Simulation summary

With transition-state theory on ωB97M-V//r2SCAN+rVV10 with a CCSD(T) cluster correction, we obtain for the reaction Ge-H* + AlCl3 → Ge-Cl* + AlHCl2 (ligand's swap with surface hydrogen) on Ge(100)-(2×1) with H-Ge-Ge-H surface dimers (A = 1.28 nm² per surface cell) (remark: not checked against measurements; the products lie above the transition state) a log10 of the rate constant of crossing the barrier in s⁻¹ (from the adsorbed state, 300 °C) of 3.7 and a log10 of the rate constant of crossing the barrier in s⁻¹ (from the adsorbed state, 400 °C) of 5.0. With transition-state theory on ωB97M-V//r2SCAN+rVV10, we obtain for the reaction H* + H* → H2(g) (recombinative desorption) at two bonded surface atoms (Ga-H and As-H) on otherwise unpassivated In<sub>0.5</sub>Ga<sub>0.5</sub>As(110) surface (A = 1.46 nm² per surface cell) (remark: r2SCAN+rVV10 missed its lab check on barriers; a higher saddle may lie on the way; one random arrangement of the alloy) a log10 of the rate constant of crossing the barrier in s⁻¹ (400 °C) of 1.8, a log10 of the rate constant of crossing the barrier in s⁻¹ (550 °C) of 3.8 and a log10 of the rate constant of crossing the barrier in s⁻¹ (700 °C) of 5.3. Calculations on the etch step (*O)2SiF2 + CF3(g) → (*O)SiF2(CF3) + *O• (CF3• breaking the Si-O back bond, from the Si side) on amorphous SiO2 with 4.1 F per nm² (at a site with one Si that starts bonded to F at 1.56, F at 1.58, O at 1.60 and O at 1.61 Å, whose 1.61 Å bond breaks, 1.45 nm² cell) with transition-state theory on HSE06-D3(BJ)//r2SCAN+rVV10 with a ωB97M-V cluster correction (remark: r2SCAN+rVV10 missed its lab check on barriers; a lower path may exist; one patch of a glass that a learned potential made; one site of one small amorphous model; semilocal DFT tends to lower or remove radicals' barriers; the surface is metastable, as it has a lower form) yield a log10 of the rate constant of crossing the barrier in s⁻¹ (from the adsorbed state, 25 °C) of -36.0 and a log10 of the rate constant of crossing the barrier in s⁻¹ (from the adsorbed state, 250 °C) of -15.4. Calculations on the reaction O-H* + Ta(NMe2)5 → O-Ta(NMe2)4* + HNMe2 (first ligand exchange) on hydroxylated wurtzite ZnO(0001) with 5.6 bridging OH/nm² (A = 1.08 nm² per surface cell) with transition-state theory on r2SCAN+rVV10 (remark: this method missed its lab check on barriers; the polar slab has an unscreened field; the products lie above the transition state) yield a log10 of the rate constant of crossing the barrier in s⁻¹ (from the adsorbed state, 100 °C) of 10.3, a log10 of the rate constant of crossing the barrier in s⁻¹ (from the adsorbed state, 200 °C) of 10.8, a log10 of the rate constant of crossing the barrier in s⁻¹ (from the adsorbed state, 300 °C) of 11.1 and a log10 of the rate constant of crossing the barrier in s⁻¹ (from the adsorbed state, 400 °C) of 11.3. Calculations on the etch step (*NH)2(*O)Si(OH) + HF(g) + HF(g) → (*NH)(*O)SiF(OH) + *NH2 + HF(g) (HF breaking the Si-N back bond, with a second HF as the proton's relay) on NH<sub>2</sub>/OH/NH-terminated a-Si<sub>2</sub>N<sub>2</sub>O (1.7, 3.4 and 3.4 groups/nm², respectively) (Si site, starting coordination 2 O (1.62, 1.66 Å) + 2 N (1.70, 1.73 Å), rupture of the 1.73 Å bond, lateral cell area 1.18 nm²) with transition-state theory on rev-vdW-DF2//r2SCAN+rVV10 (remark: r2SCAN+rVV10 missed its lab check on barriers; a higher saddle may lie on the way; its edge-sharing tetrahedra may be unusually reactive; one patch of a glass that a learned potential made; one site of one small amorphous model; the surface is metastable, as it has a lower form) yield a log10 of the rate constant of crossing the barrier in s⁻¹ (from the adsorbed state, 25 °C) of -4.1, a log10 of the rate constant of crossing the barrier in s⁻¹ (from the adsorbed state, 250 °C) of 3.2 and a log10 of the rate constant of crossing the barrier in s⁻¹ (from the adsorbed state, 600 °C) of 7.1. With transition-state theory on rev-vdW-DF2//r2SCAN+rVV10, we obtain for the reaction OH* + phenol → OPh* + H2O (surface group's replacement) on hydroxylated rutile SnO<sub>2</sub>(110) with 4.7 on-top OH and 4.7 bridging OH per square nanometre (A = 1.29 nm² per surface cell) (remark: not checked against measurements; sensitive to the slab's thickness) a log10 of the rate constant of crossing the barrier in s⁻¹ (from the adsorbed state, 100 °C) of -1.4, a log10 of the rate constant of crossing the barrier in s⁻¹ (from the adsorbed state, 200 °C) of 1.6, a log10 of the rate constant of crossing the barrier in s⁻¹ (from the adsorbed state, 300 °C) of 3.6 and a log10 of the rate constant of crossing the barrier in s⁻¹ (from the adsorbed state, 400 °C) of 5.0. With transition-state theory on HSE06-D3(BJ)//r2SCAN+rVV10, we obtain for the reaction O-H* + AlMe3 → O-AlMe2* + CH4 (first ligand exchange) on GaN(0001), with OH on three in four of the top Ga atoms and H2O on the rest (1.05 nm² cell) (remark: r2SCAN+rVV10 missed its lab check on barriers; other bonds change too; the polar slab has an unscreened field) a log10 of the rate constant of crossing the barrier in s⁻¹ (from the adsorbed state, 100 °C) of 8.3, a log10 of the rate constant of crossing the barrier in s⁻¹ (from the adsorbed state, 200 °C) of 9.3, a log10 of the rate constant of crossing the barrier in s⁻¹ (from the adsorbed state, 300 °C) of 10.0 and a log10 of the rate constant of crossing the barrier in s⁻¹ (from the adsorbed state, 400 °C) of 10.4. Calculations on the reaction MoCl4* → MoCl3* + Cl* (further dissociation; following MoCl5 → MoCl4* + Cl*; the grafted Mo is bonded to three Rh of the surface) on clean Rh(111) (A = 0.99 nm² per surface cell) with transition-state theory on r2SCAN+rVV10 (remark: not checked against measurements; r2SCAN+rVV10's magnetism here may be an artefact) yield a log10 of the rate constant of crossing the barrier in s⁻¹ (100 °C) of 8.8, a log10 of the rate constant of crossing the barrier in s⁻¹ (200 °C) of 9.7, a log10 of the rate constant of crossing the barrier in s⁻¹ (300 °C) of 10.2 and a log10 of the rate constant of crossing the barrier in s⁻¹ (400 °C) of 10.6. Calculations on the reaction Co(C5H5)(CO)* → Co(C5H5)* + CO* (further dissociation; following CoCp(CO)2 → Co(C5H5)(CO)* + CO*; the grafted Co is bonded to four W of the surface) on clean W(110) (A = 1.13 nm² per surface cell) with transition-state theory on RPBE//r2SCAN+rVV10 (remark: not checked against measurements; its electronic state is in doubt) yield a log10 of the rate constant of crossing the barrier in s⁻¹ (100 °C) of 7.3, a log10 of the rate constant of crossing the barrier in s⁻¹ (200 °C) of 8.6, a log10 of the rate constant of crossing the barrier in s⁻¹ (300 °C) of 9.4 and a log10 of the rate constant of crossing the barrier in s⁻¹ (400 °C) of 10.0. With transition-state theory on HSE06-D3(BJ)//r2SCAN+rVV10, we obtain for the reaction O-H* + O-ZrBr3* → (O)2ZrBr2* + HBr (later ligand exchange; following O-H* + ZrBr4 → O-ZrBr3* + HBr; the grafted Zr is bonded to two O and one OH of the surface) on hydroxylated monoclinic-phase ZrO<sub>2</sub> (-111), bridging OH site density 4.5 per nm² (A = 1.33 nm² per surface cell) (remark: r2SCAN+rVV10 missed its lab check on barriers; may be largely strain; the products lie above the transition state; the saddle may be that of another motion) a log10 of the rate constant of crossing the barrier in s⁻¹ (from an intermediate, 100 °C) of -13.3, a log10 of the rate constant of crossing the barrier in s⁻¹ (from an intermediate, 200 °C) of -7.7, a log10 of the rate constant of crossing the barrier in s⁻¹ (from an intermediate, 300 °C) of -4.0 and a log10 of the rate constant of crossing the barrier in s⁻¹ (from an intermediate, 400 °C) of -1.4. Calculations on the reaction GaCl3(g) → GaCl2* + Cl* (dissociative adsorption; GaCl2 goes to the Sb atom and Cl to the Ga atom) at two bonded surface atoms (bare Ga and bare Sb) on clean GaSb(110) (1.58 nm² cell) with transition-state theory on ωB97M-V//r2SCAN+rVV10 (remark: r2SCAN+rVV10 missed its lab check on barriers) yield a log10 of the rate constant of crossing the barrier in s⁻¹ (from the adsorbed state, 400 °C) of 6.8, a log10 of the rate constant of crossing the barrier in s⁻¹ (from the adsorbed state, 550 °C) of 7.9 and a log10 of the rate constant of crossing the barrier in s⁻¹ (from the adsorbed state, 700 °C) of 8.7. With transition-state theory on r2SCAN+rVV10, we obtain for the etch step (*Si)2(*SiH)Si(NH2) + HF(g) + H2O(g) → (*Si)(*SiH)SiF(NH2) + *SiH + H2O(g) (HF breaking the Si-Si back bond, with H2O as the proton's relay) on Si(100)-(2×1), with one NH2 and one H on each dimer, and every NH2 on the same side of the row (1.18 nm² cell) (remark: this method missed its lab check on barriers) a log10 of the rate constant of crossing the barrier in s⁻¹ (from the adsorbed state, 25 °C) of -19.0, a log10 of the rate constant of crossing the barrier in s⁻¹ (from the adsorbed state, 250 °C) of -5.3 and a log10 of the rate constant of crossing the barrier in s⁻¹ (from the adsorbed state, 600 °C) of 2.1. Calculations on the reaction AsH2C(CH3)3(g) → AsHC(CH3)3* + H* (dissociative adsorption) at two atoms of one trimer (bare As and bare As) on (2×2) reconstruction of clean GaAs(111)B (A = 1.66 nm² per surface cell) with transition-state theory on r2SCAN+rVV10 (remark: this method missed its lab check on barriers) yield a log10 of the rate constant of crossing the barrier in s⁻¹ (from the adsorbed state, 400 °C) of -1.5, a log10 of the rate constant of crossing the barrier in s⁻¹ (from the adsorbed state, 550 °C) of 1.0 and a log10 of the rate constant of crossing the barrier in s⁻¹ (from the adsorbed state, 700 °C) of 2.8. With transition-state theory on r2SCAN+rVV10, we obtain for the reaction OH* + N2H4 → NHNH2* + H2O (surface group's replacement) on hydroxylated α-Al2O3(0001), with 15.3 bridging OH per nm² (1.37 nm² cell) (remark: not checked against measurements; a higher saddle may lie on the way; the product isn't quite the equation's; the products lie above the transition state) a log10 of the rate constant of crossing the barrier in s⁻¹ (from the adsorbed state, 100 °C) of -26.0, a log10 of the rate constant of crossing the barrier in s⁻¹ (from the adsorbed state, 200 °C) of -17.6, a log10 of the rate constant of crossing the barrier in s⁻¹ (from the adsorbed state, 300 °C) of -12.2 and a log10 of the rate constant of crossing the barrier in s⁻¹ (from the adsorbed state, 400 °C) of -8.3. With transition-state theory on HSE06-D3(BJ)//r2SCAN+rVV10, we obtain for the etch step (*N)2SiF2 + HF(g) → (*N)SiF3 + *NH (HF breaking the Si-N back bond, with a neighbouring group of the surface as the proton's relay; once the site has reacted with 1 HF) on amorphous Si<sub>3</sub>N<sub>4</sub> slab bearing 4.3 NH<sub>2</sub> and 4.3 NH per square nanometer of surface (Si site, starting coordination 2 F (1.59, 1.61 Å) + 2 N (1.73, 1.75 Å), rupture of the 1.73 Å bond, lateral cell area 1.16 nm²) (remark: r2SCAN+rVV10 missed its lab check on barriers; a proton is already shared or passed in the adsorbed state; its edge-sharing tetrahedra may be unusually reactive; one patch of a glass that a learned potential made; one site of one small amorphous model; the surface is metastable, as it has a lower form) a log10 of the rate constant of crossing the barrier in s⁻¹ (from the adsorbed state, 25 °C) of -21.5, a log10 of the rate constant of crossing the barrier in s⁻¹ (from the adsorbed state, 250 °C) of -6.8 and a log10 of the rate constant of crossing the barrier in s⁻¹ (from the adsorbed state, 600 °C) of 1.1. With transition-state theory on RPBE//r2SCAN+rVV10, we obtain for the reaction H* + H* → H2(g) (recombinative desorption) at two top atoms that face each other across a trough (Al-H and As-H) on otherwise pristine AlAs(110) surface (in-plane supercell area of 1.36 nm²) (remark: r2SCAN+rVV10 missed its lab check on barriers) a log10 of the rate constant of crossing the barrier in s⁻¹ (400 °C) of 9.3, a log10 of the rate constant of crossing the barrier in s⁻¹ (550 °C) of 10.0 and a log10 of the rate constant of crossing the barrier in s⁻¹ (700 °C) of 10.4. Calculations on the ligand transfer F* + SiCl2(CH3)2 → Cl* + SiFCl(CH3)2, which hands Cl to the added Zn atom (originally bonded to 5 F) on (110) surface of ZnF<sub>2</sub> with one extra ZnF<sub>2</sub> unit (surface area of 1.65 nm² per cell) with transition-state theory on r2SCAN+rVV10 (remark: this method missed its lab check on barriers; the products lie above the transition state) yield a log10 of the rate constant of crossing the barrier in s⁻¹ (from the adsorbed state, 150 °C) of 9.6, a log10 of the rate constant of crossing the barrier in s⁻¹ (from the adsorbed state, 250 °C) of 10.0 and a log10 of the rate constant of crossing the barrier in s⁻¹ (from the adsorbed state, 350 °C) of 10.2. Calculations on the reaction OH* + NH3 → NH2* + H2O (surface group's replacement) on OH-terminated anatase TiO<sub>2</sub>(001) with 4.7 terminal OH groups per nm² (A = 1.28 nm² per surface cell) with transition-state theory on rev-vdW-DF2//r2SCAN+rVV10 (remark: not checked against measurements; a barrierless path may exist; the barrier may be largely the molecule's release from another site; the products lie above the transition state) yield a log10 of the rate constant of crossing the barrier in s⁻¹ (from the adsorbed state, 300 °C) of 2.8 and a log10 of the rate constant of crossing the barrier in s⁻¹ (from the adsorbed state, 400 °C) of 4.3. With transition-state theory on r2SCAN+rVV10, we obtain for the etch step *RuF3 + *F → RuF4(g) (the Ru is an adatom, and takes F from the terrace) on Ru(10-10) whose terrace holds 1.1 F atoms per nm² (surface area of 0.92 nm² per cell) (remark: not checked against measurements; a higher saddle may lie on the way; r2SCAN+rVV10's magnetism here may be an artefact; the initial surface has a lower form; the products lie above the transition state) a log10 of the rate constant of crossing the barrier in s⁻¹ (25 °C) of 11.1, a log10 of the rate constant of crossing the barrier in s⁻¹ (250 °C) of 11.8 and a log10 of the rate constant of crossing the barrier in s⁻¹ (600 °C) of 12.2. With transition-state theory on r2SCAN+rVV10, we obtain for the etch step SOCl2(g) → Cl (on 2 In) + SOCl (on 1 In and 1 O), with the surface's In-O parted (SOCl2 breaking its S-Cl bond) on pristine (111) facet of bixbyite-phase In<sub>2</sub>O<sub>3</sub> (simulation cell of 1.78 nm²) (remark: not checked against measurements) a log10 of the rate constant of crossing the barrier in s⁻¹ (from the adsorbed state, 25 °C) of 9.6, a log10 of the rate constant of crossing the barrier in s⁻¹ (from the adsorbed state, 250 °C) of 11.0 and a log10 of the rate constant of crossing the barrier in s⁻¹ (from the adsorbed state, 600 °C) of 11.7. Calculations on the reaction BH3(g) → BH2* + H* (dissociative adsorption) at the two atoms of one dimer (bare Si and bare Si) on otherwise H-covered cubic SiC(001)-2×1 (3C polytype) (A = 1.52 nm² per surface cell) with transition-state theory on RPBE//r2SCAN+rVV10 (remark: r2SCAN+rVV10 missed its lab check on barriers) yield a log10 of the rate constant of crossing the barrier in s⁻¹ (from the adsorbed state, 1100 °C) of 11.8, a log10 of the rate constant of crossing the barrier in s⁻¹ (from the adsorbed state, 1350 °C) of 11.9 and a log10 of the rate constant of crossing the barrier in s⁻¹ (from the adsorbed state, 1600 °C) of 12.0. Calculations on the reaction AlMe2(OiPr) → AlMe(OiPr)* + Me* (dissociative adsorption) on clean (100) surface of TiN (A = 1.16 nm² per surface cell) with transition-state theory on rev-vdW-DF2//r2SCAN+rVV10 (remark: r2SCAN+rVV10 missed its lab check on barriers; its electronic state is in doubt) yield a log10 of the rate constant of crossing the barrier in s⁻¹ (from the adsorbed state, 100 °C) of -12.0, a log10 of the rate constant of crossing the barrier in s⁻¹ (from the adsorbed state, 200 °C) of -6.6, a log10 of the rate constant of crossing the barrier in s⁻¹ (from the adsorbed state, 300 °C) of -3.1 and a log10 of the rate constant of crossing the barrier in s⁻¹ (from the adsorbed state, 400 °C) of -0.6. With transition-state theory on ωB97M-V//r2SCAN+rVV10, we obtain for the reaction CH3* + H* → CH4(g) (recombinative desorption) at two bonded surface atoms (Al-CH3 and As-H) on otherwise unpassivated GaAs(110) surface (A = 1.35 nm² per surface cell) (remark: r2SCAN+rVV10 missed its lab check on barriers; a higher saddle may lie on the way) a log10 of the rate constant of crossing the barrier in s⁻¹ (400 °C) of 0.4, a log10 of the rate constant of crossing the barrier in s⁻¹ (550 °C) of 2.7 and a log10 of the rate constant of crossing the barrier in s⁻¹ (700 °C) of 4.3. Calculations on the reaction Ga(C2H5)2* → GaC2H5* + H* + C2H4(g) (β-hydride elimination; the group's β H atom goes to a surface In atom that is bonded to its site) at two bonded surface atoms (In-H and P-Ga(C2H5)2) on otherwise unpassivated InP(110) surface (A = 1.47 nm² per surface cell) with transition-state theory on ωB97M-V//r2SCAN+rVV10 (remark: not checked against measurements; the products lie above the transition state; this method's largest rise lies between other states) yield a log10 of the rate constant of crossing the barrier in s⁻¹ (from the start of the path, 400 °C) of -0.3, a log10 of the rate constant of crossing the barrier in s⁻¹ (from the start of the path, 550 °C) of 2.2 and a log10 of the rate constant of crossing the barrier in s⁻¹ (from the start of the path, 700 °C) of 3.9. With transition-state theory on rev-vdW-DF2//r2SCAN+rVV10, we obtain for the reaction N2H4(g) + H* → N2H3* + H2(g) (exchange with a surface group; the molecule's H atom bonds to the surface group's H atom, and the rest of the molecule stays on the surface) at a surface Al atom on AlN (0001) surface, H-covered (one top atom in four left bare, the rest capped with H, 1.00 nm² cell) (remark: not checked against measurements) a log10 of the rate constant of crossing the barrier in s⁻¹ (from the adsorbed state, 1100 °C) of 11.6, a log10 of the rate constant of crossing the barrier in s⁻¹ (from the adsorbed state, 1350 °C) of 11.8 and a log10 of the rate constant of crossing the barrier in s⁻¹ (from the adsorbed state, 1600 °C) of 12.0. With transition-state theory on rev-vdW-DF2//r2SCAN+rVV10, we obtain for the reaction CH3* + H* → CH4(g) (recombinative desorption) at facing atoms of two dimer rows (Si-CH3 and Ge-H) on otherwise H-covered Si(001)-2×1 (2.36 nm² cell) (remark: r2SCAN+rVV10 missed its lab check on barriers) a log10 of the rate constant of crossing the barrier in s⁻¹ (400 °C) of -5.2, a log10 of the rate constant of crossing the barrier in s⁻¹ (600 °C) of -1.0, a log10 of the rate constant of crossing the barrier in s⁻¹ (800 °C) of 1.6 and a log10 of the rate constant of crossing the barrier in s⁻¹ (1000 °C) of 3.3. Calculations on the reaction O-H* + AlEt3 → O-AlEt2* + C2H6 (first ligand exchange) on hydroxylated monoclinic HfO<sub>2</sub> (001) with a bridging OH density of 7.6 nm⁻² (in-plane supercell area of 1.06 nm²) with transition-state theory on rev-vdW-DF2//r2SCAN+rVV10 (remark: r2SCAN+rVV10 missed its lab check on barriers) yield a log10 of the rate constant of crossing the barrier in s⁻¹ (from the adsorbed state, 100 °C) of 10.9, a log10 of the rate constant of crossing the barrier in s⁻¹ (from the adsorbed state, 200 °C) of 11.3, a log10 of the rate constant of crossing the barrier in s⁻¹ (from the adsorbed state, 300 °C) of 11.6 and a log10 of the rate constant of crossing the barrier in s⁻¹ (from the adsorbed state, 400 °C) of 11.8. With transition-state theory on RPBE//r2SCAN+rVV10, we obtain for the reaction F* + SiMe3* → SiMe3F (ligand's removal by a reducing agent's fragment; following SiMe3F → SiMe3* + F*; the grafted Si is bonded to three Cu of the surface) on clean Cu(111) (A = 0.88 nm² per surface cell) (remark: not checked against measurements) a log10 of the rate constant of crossing the barrier in s⁻¹ (100 °C) of 5.0, a log10 of the rate constant of crossing the barrier in s⁻¹ (200 °C) of 6.8, a log10 of the rate constant of crossing the barrier in s⁻¹ (300 °C) of 7.9 and a log10 of the rate constant of crossing the barrier in s⁻¹ (400 °C) of 8.7. Calculations on the ligand transfer F* + AlCl2(CH3) → Cl* + AlFCl(CH3), which hands Cl to a top Al atom (originally bonded to 4 F and 2 O) on a-AlOF (surface area of 1.39 nm² per cell) with transition-state theory on r2SCAN+rVV10 (remark: this method missed its lab check on barriers; a lower path may exist; one site of one small amorphous model; the barrier may be largely the molecule's release from another site; the products lie above the transition state; the starting site has a lower form) yield a log10 of the rate constant of crossing the barrier in s⁻¹ (from the adsorbed state, 150 °C) of -4.8, a log10 of the rate constant of crossing the barrier in s⁻¹ (from the adsorbed state, 250 °C) of -1.6 and a log10 of the rate constant of crossing the barrier in s⁻¹ (from the adsorbed state, 350 °C) of 0.5. Calculations on the ligand transfer F* + SiCl2(CH3)2 → Cl* + SiFCl(CH3)2, which hands Cl to a top Li atom (originally bonded to 5 F) on LiF(100) (1.18 nm² cell) with transition-state theory on rev-vdW-DF2//r2SCAN+rVV10 (remark: r2SCAN+rVV10 missed its lab check on barriers; a lower path may exist; the products lie above the transition state) yield a log10 of the rate constant of crossing the barrier in s⁻¹ (from the adsorbed state, 150 °C) of 1.9, a log10 of the rate constant of crossing the barrier in s⁻¹ (from the adsorbed state, 250 °C) of 3.9 and a log10 of the rate constant of crossing the barrier in s⁻¹ (from the adsorbed state, 350 °C) of 5.3. With transition-state theory on r2SCAN+rVV10, we obtain for the ligand transfer O* + SiF4 → O-SiF3* + F*, which hands F to a top Y atom (originally bonded to 5 O) on pristine bixbyite Y<sub>2</sub>O<sub>3</sub>(111) surface (surface area of 1.94 nm² per cell) (remark: not checked against measurements; the barrier may be largely the molecule's release from another site; the ligand ends on another atom) a log10 of the rate constant of crossing the barrier in s⁻¹ (from the adsorbed state, 150 °C) of 9.5, a log10 of the rate constant of crossing the barrier in s⁻¹ (from the adsorbed state, 250 °C) of 10.3 and a log10 of the rate constant of crossing the barrier in s⁻¹ (from the adsorbed state, 350 °C) of 10.8. With transition-state theory on r2SCAN+rVV10, we obtain for the reaction AsH2C(CH3)3(g) → AsHC(CH3)3* + H* (dissociative adsorption) at the two atoms of one dimer (bare As and bare As) on clean InAs(001)-β2(2×4) (the dimer is a top one, 2.96 nm² cell) (remark: this method missed its lab check on barriers; the adsorbed state is at another site) a log10 of the rate constant of crossing the barrier in s⁻¹ (from the adsorbed state, 400 °C) of 2.5, a log10 of the rate constant of crossing the barrier in s⁻¹ (from the adsorbed state, 550 °C) of 4.4 and a log10 of the rate constant of crossing the barrier in s⁻¹ (from the adsorbed state, 700 °C) of 5.7.